We ran r2SCAN on ScTiIr (P-62m, hexagonal) and found that its absolute value of the nuclear quadrupole coupling constant of titanium is 16.5 MHz and its highest-frequency Ti NQR line is 3.54 MHz.